crystal & symmetry & theory & remark & result \\
\hline
In$_{4}$S$_{8}$Sn & No. 160 & HSE06+SOC & - & undoped carriers of each sign (900 K) 5.3e+16 per cm³ \\
NiHf2S4 & Cm & HSE06+SOC & - & undoped carriers of each sign (600 K) 2.5e+16 per cm³; undoped carriers of each sign (900 K) 8.9e+17 per cm³ \\
pyrargyrite (Ag$_{3}$S$_{3}$Sb) & - & r2SCAN+SOC & The undoped crystal's own electrons and holes change the coefficient by 10 μV/K or more up to 10¹⁸ per cm³ at 900 K, and the second set's often at heavier doping and lower temperature too. Those values hang on the gap, and on giving electrons and holes the same relaxation time. r2SCAN usually makes a gap too narrow. HSE06 gives these bands a gap of 1.44 eV & undoped carriers of each sign (600 K) 5.5e+15 per cm³; undoped carriers of each sign (900 K) 2.4e+17 per cm³ \\
open-framework Si (Si24) & Cmcm & r2SCAN+SOC & The undoped crystal's own electrons and holes change the coefficient by 10 μV/K or more up to 10¹⁹ per cm³ at 900 K, and the second set's often at heavier doping and lower temperature too. Those values hang on the gap, and on giving electrons and holes the same relaxation time. r2SCAN usually makes a gap too narrow. HSE06 gives these bands a gap of 1.03 eV & undoped carriers of each sign (600 K) 6.2e+16 per cm³; undoped carriers of each sign (900 K) 1.1e+18 per cm³ \\
Hg$_{4}$Pt & No. 229 & HSE06+SOC & - & undoped carriers of each sign (300 K) 5.6e+20 per cm³; undoped carriers of each sign (600 K) 5.8e+20 per cm³; undoped carriers of each sign (900 K) 6.3e+20 per cm³ \\
CaCdSn & No. 189 & HSE06+SOC & - & undoped carriers of each sign (300 K) 1.2e+20 per cm³; undoped carriers of each sign (600 K) 1.5e+20 per cm³; undoped carriers of each sign (900 K) 1.9e+20 per cm³ \\
AgAlSe$_{4}$Zn$_{2}$ & No. 121 & r2SCAN+SOC & - & undoped carriers of each sign (900 K) 1.8e+15 per cm³ \\
Cu$_{2}$S$_{2}$SeSi & No. 44 & HSE06+SOC & - & undoped carriers of each sign (600 K) 5.8e+14 per cm³; undoped carriers of each sign (900 K) 6.3e+16 per cm³ \\
ordered PtTe$_{0.5}$Se$_{1.5}$ & No. 12 & r2SCAN+SOC & The undoped crystal's own electrons and holes change the coefficient by 10 μV/K or more up to 10²⁰ per cm³ at 300 K, up to 10²⁰ at 600 K and up to 10²¹ at 900 K, and the second set's often at heavier doping and lower temperature too. Those values, of which some even have their sign reversed, hang on the gap, and on giving electrons and holes the same relaxation time. r2SCAN usually makes a gap too narrow. HSE06 gives these bands a gap of 0.30 eV & undoped carriers of each sign (300 K) 9.8e+18 per cm³; undoped carriers of each sign (600 K) 5.5e+19 per cm³; undoped carriers of each sign (900 K) 1.3e+20 per cm³ \\
GeIrTe & No. 14 & HSE06+SOC & - & undoped carriers of each sign (600 K) 2.4e+14 per cm³; undoped carriers of each sign (900 K) 5.1e+16 per cm³ \\
ordered ZnTe$_{0.75}$Se$_{0.25}$ & No. 215 & r2SCAN+SOC & - & undoped carriers of each sign (900 K) 5.8e+15 per cm³ \\
GeO$_{4}$Ti & No. 65 & r2SCAN+SOC & - & undoped carriers of each sign (900 K) 2.8e+15 per cm³ \\
ordered Hg$_{0.25}$Cd$_{0.75}$Te & No. 115 & r2SCAN+SOC & The undoped crystal's own electrons and holes change the coefficient by 10 μV/K or more up to 10¹⁸ per cm³ at 600 K and up to 10¹⁹ at 900 K, and the second set's often at heavier doping and lower temperature too. Those values, of which some even have their sign reversed, hang on the gap, and on giving electrons and holes the same relaxation time. r2SCAN usually makes a gap too narrow. HSE06 gives these bands a gap of 0.84 eV & undoped carriers of each sign (300 K) 1.8e+14 per cm³; undoped carriers of each sign (600 K) 6.5e+16 per cm³; undoped carriers of each sign (900 K) 6.5e+17 per cm³ \\
CuOSbSe$_{2}$Sr & No. 11 & r2SCAN+SOC & The undoped crystal's own electrons and holes change the coefficient by 10 μV/K or more up to 10¹⁸ per cm³ at 900 K, and the second set's often at heavier doping and lower temperature too. Those values hang on the gap, and on giving electrons and holes the same relaxation time. r2SCAN usually makes a gap too narrow. HSE06 gives these bands a gap of 1.78 eV & undoped carriers of each sign (600 K) 2.4e+15 per cm³; undoped carriers of each sign (900 K) 2.1e+17 per cm³ \\
ordered CaTe$_{0.8}$S$_{0.2}$ & No. 71 & r2SCAN+SOC & - & undoped carriers of each sign (900 K) 2.3e+15 per cm³ \\
CaCuScTe$_{3}$ & No. 11 & HSE06+SOC & - & undoped carriers of each sign (600 K) 4.9e+16 per cm³; undoped carriers of each sign (900 K) 9.2e+17 per cm³ \\